Simulation summary

Calculations on CH₂NH(ads) → CHNH(ads) + H(ads) on CoAl(110) with mixed Al/Co termination with RPBE//rev-vdW-DF2 (remark: not checked against measurements) yield an energy of reaction with all species adsorbed separately of -0.49 eV.
With harmonic transition-state theory on optB88-vdW//rev-vdW-DF2, we obtain for the dissociation of adsorbed CH₃NH into adsorbed CH₂NH and H on Si/Ti-terminated C54 TiSi₂(131) (a < b < c setting) (remark: the same calculation in rev-vdW-DF2 missed its lab check on barriers; the barrier may be too low, as DFT didn't follow the whole path) a 200 °C forward rate constant, log10(k/s⁻¹) of 2.9, a 300 °C forward rate constant, log10(k/s⁻¹) of 4.6, a 400 °C forward rate constant, log10(k/s⁻¹) of 5.7 and a log10 of the site-normalized backward rate constant in s⁻¹ at unit coverages, 300 °C of 6.1.
With HSE06 on r2SCAN geometries, we obtain for an O atom (bonded to 3 Ga at 1.85 to 1.88 Å) in glassy Ga₂O₃ (sample 2, generated by quenching, no defect introduced) (remark: such values missed their lab check; a learned potential made the glass) a C_Q(¹⁷O) of 5.77 MHz.
With r2SCAN + SOC, we obtain for NiLaSi (space group I4₁md) (r2SCAN-relaxed structure) a ballistic-limit conductance per cross-sectional area, current crossing the (001) plane of 0.247 ×10¹⁵ S/m², a ballistic-limit conductance per cross-sectional area, current crossing the (100) plane of 0.385 ×10¹⁵ S/m², a ballistic-limit conductance per cross-sectional area, current crossing the (110) plane of 0.410 ×10¹⁵ S/m², a ballistic-limit conductance per cross-sectional area, current crossing the (101) plane of 0.381 ×10¹⁵ S/m² and a ballistic-limit conductance per cross-sectional area, current crossing the (111) plane of 0.405 ×10¹⁵ S/m².
Calculations on the band of the torsion of CH3 bonded to N (mixed with the skeletal bend at Hf bonded to three N and Si; motion of the slab's own bonds; 4 modes per cell) at the reacting site after the step Si-H* + Hf(NMe2)4 → Si-Hf(NMe2)3* + HNMe2 on (2×1)-reconstructed Si₀.₅Ge₀.₅(100) surface with each dimer atom capped by a single H (in-plane cell area of 1.2 nm²) with rev-vdW-DF2 (remark: one random arrangement of the alloy; the product may have lower forms) yield an intensity-weighted band center in the harmonic approximation of 304 cm-1.
Calculations on gaseous MoS3 (name: molybdenum trisulfide) with ωB97M-V//ωB97X-D3(BJ) (remark: not checked against measurements) yield a vertical ionisation energy (VIE) of 8.91 eV, an electron affinity (vertical) of 3.25 eV, an adiabatic electron affinity EA_ad of 3.67 eV and an E(neutral) − E(anion) at the anion's equilibrium geometry of 4.12 eV.
With HSE06 on r2SCAN geometries, we obtain for an O atom (bonded to 1 In, 1 Ga and 2 Zn; 3.26 Å from the defect) at an O vacancy holding one H (charge -1; as H on metal; the missing O was bonded to 2 Ga and 2 Zn; nearest metals Zn at 2.0 Å, Ga at 2.0 Å, Zn at 2.0 Å, Ga at 2.4 Å and Zn at 3.3 Å) in glassy InGaZnO₄ (remark: such values missed their lab check; a learned potential made the glass; metals trap two of the electrons, and in HSE06 such forms are almost never as stable as charge +1) a C_Q(¹⁷O) of -2.32 MHz.
Calculations on gaseous CrOBr (name: bromooxochromium) with r2SCAN-D4//ωB97X-D3(BJ) (remark: not checked against measurements; a ground state's spin is unsure) yield an adiabatic IP of 9.01 eV.
Calculations on the hcp Ru Σ13 (314̄0)[0001] symmetric tilt grain boundary containing Co (on a Ru site at a distance of 3.2 Å from the grain boundary plane, 1 solute atom per 0.83 nm² of boundary) with r2SCAN (remark: this method missed its lab check) yield an impurity segregation energy with respect to the substitutional position in bulk Ru (negative = attractive) of -0.18 eV.
Calculations on the gas-phase reaction Pt(CO)3(SMe2) → Pt(CO)2(SMe2) + CO with a collision-limit estimate on ωB97M-V//PBE0-D3(BJ) (remark: not checked against measurements; at the collision or kT/h limit) yield an upper-bound log10 k(p→∞) at 400 °C, with k in s⁻¹ of 13.1.
Calculations on gaseous Pt(CO)3(PF3) with PBE0-D3(BJ) yield a dipole moment μ of 0.34 D, an energy of the highest occupied molecular orbital of -7.65 eV, a theoretical HOMO/LUMO gap, ΔE_H-L of 6.59 eV, a ZPVE of 89.4 kJ/mol, a standard molar entropy at 298 K of 476 J/(mol K) and a wavenumber of the strongest IR-active mode in the harmonic approximation of 2144 cm-1.
Calculations on an isolated Rh adatom at an Mg-alloyed A-type step edge on Rh(111) (Mg in alternate edge sites) with r2SCAN+rVV10 (remark: the adatom is metastable, as it's lower once it enters or rearranges the surface; the slab's magnetism may be an artefact; the added element's arrangement is assumed) yield a relative energy of the lower-edge step site (terrace = 0) of -1.076 eV.
With DD-r2SCAN + one-dimensional multiphonon theory with HSE06 coupling, we obtain for an interstitial Ge atom (Geᵢ) in diamond cubic Si (N↑ − N↓ equivalent to 1 μB at q = +1 and 0 μB at q = 0, higher-lying local minimum at q = +1) (remark: one charge is never the lowest (negative U); one vibration describes it poorly; from an extrapolated curve; such values missed their lab check badly, and real capture can be far faster) a σ_p (direct multiphonon, 300 K, q = 0) of 3.9e-14 cm².
Calculations on HI on fluorinated monoclinic HfO₂(1̄11) with 18.3 F/nm² (undissociated, 0.76 molecules/nm²) with HSE06-D3//r2SCAN+rVV10 (remark: not checked against measurements; the surface is metastable, as it has a lower form; a bond of the surface opens) yield an E_ad (negative values indicate attraction to the surface) of -0.50 eV.
Calculations on t-HfO₂ (space group P42/nmc) with uncompensated vacancies on 4.69% of the O sublattice (Hf₃₂O₆₁ supercell, zero stress) with r2SCAN+rVV10 (remark: this method missed its lab check; the cell is held, and may deform if free) yield a mean static dielectric constant at fixed strain of 69.8, a smallest principal component of the clamped static dielectric tensor of 17.6, an intermediate principal value of the clamped static dielectric tensor of 90.8 and a largest eigenvalue of the static dielectric tensor at fixed strain of 101.1.
With r2SCAN, we obtain for amorphous In-Al-Zn oxide (In:Al:Zn = 1:1:1) (remark: a learned potential made the glass; not checked against measurements) a share of linked metal-oxygen polyhedra that share a corner of 82 %, a share of linked metal-oxygen polyhedra that share an edge of 18 % and a share of linked metal-oxygen polyhedra that share a face of 0 %.
With HSE06, we obtain for the C-H pair (C_Ge–Hᵢ) in Ge-I (N↑ − N↓ equivalent to 1 μB at q = 0 and 0 μB at q = -1, higher-lying local minimum at q = 0) (remark: it has rearranged away from the named sites; such energies were too low in their lab check) a vertical emission energy for radiative electron capture at charge state 0 of 0.34 eV and a vertical valence-band-to-defect transition energy, initial charge 0 of 0.45 eV.
With ωB97M-V//ωB97X-D3(BJ), we obtain for the gas-phase dissociation GaH2Et⁻ → GaHEt + H⁻ (remark: not checked against measurements) an energy of dissociation at 0 K of 2.74 eV.
Calculations on the C-Ge pair (C_Si–Ge_Si) in quartz (SiO₂) (space group P3₂21) (charge 0, C1 symmetry, local vibrational mode: the highest of 5, in a phonon gap) with PBEsol at r2SCAN's lattice (remark: its lab check passed, but had no case like this) yield a harm. freq. of 1012 cm-1.
With PBEsol, we obtain for Sn-doped rutile TiO₂ (1 Sn replacing Ti in 8 formula units) (pseudomorphic (110) film on MoO₂, Cm symmetry, referred to the ideal rutile axes with a ≤ b) (remark: the same calculation in PBEsol on the r2SCAN+rVV10 structure missed its lab check) an optical relative permittivity parallel to a of 6.06, a relative permittivity at optical frequencies for E ∥ b of 6.06 and an optical permittivity ε_∞ along c of 7.51.
With TASK on r2SCAN geometries, we obtain for β-Ga₂O₃ (C2/m) with 8.33% W occupancy of the Ga sublattice (N_W = 3.2×10²¹ cm⁻³) (periodic supercell, dopant charge state q = 0, site next to 6 O, undoped r2SCAN cell parameters, site point group m, SOC not included) (remark: not checked against measurements) a mean energy of the minority-spin W d level in the conduction band (above the valence band edge) of 7.19 eV, a bottom of the minority-spin W d level in the conduction band (above the valence band edge) of 6.74 eV, a top of the minority-spin W d level in the conduction band (above the valence band edge) of 7.65 eV, a degree of filling of the minority-spin tungsten d impurity level lying in the conduction band of 0.0 % and a share on W of the minority-spin W d level in the conduction band of 65 %.
Calculations on an In atom (bonded to 6 O at 2.11 to 2.34 Å) in amorphous oxide with a metal composition of In:Ga:Zn = 3:2:1 (sample 1, generated by quenching, no defect introduced) with r2SCAN (remark: such values missed their lab check, which had only other elements; a learned potential made the glass) yield a QCC C_Q for In-115 of -74 MHz and an EFG asymmetry parameter η of 0.84.
Calculations on CH₂NH adsorbed on the (010) surface of NiSi with mixed Ni/Si termination (lattice parameters b < a < c) with detailed balance with unit sticking on RPBE//rev-vdW-DF2 (remark: the same calculation in rev-vdW-DF2 missed its lab check on binding energies) yield a log10(k_d/s⁻¹) for desorption at 200 °C of 0.7, a log10(k_d/s⁻¹) for desorption at 300 °C of 3.7 and a log10(k_d/s⁻¹) for desorption at 400 °C of 5.8.
With r2SCAN, we obtain for an O atom (bonded to 2 Ga and 1 Zn; 2.92 Å from the defect) at an O vacancy holding one H (charge -1; as H on metal; the missing O was bonded to 3 Ga; nearest metals Ga at 1.8 Å, Ga at 2.2 Å, Ga at 2.4 Å, Ga at 2.8 Å and Zn at 3.2 Å) in amorphous oxide with a metal composition of In:Ga:Zn = 1:4:1 (remark: not checked against measurements; a learned potential made the glass; it may ionize in a larger cell; metals trap two of the electrons, and in HSE06 such forms are almost never as stable as charge +1; without the cell's charged background, about 0.2 eV higher per unit of positive charge; with the core hole its sign may differ) an O 1s BE shift (initial state only) vs. mean O BE of the defect-free film of -0.07 eV and a ΔE_B(O 1s, initial state) with respect to the same site in the defect-free cell of -0.04 eV.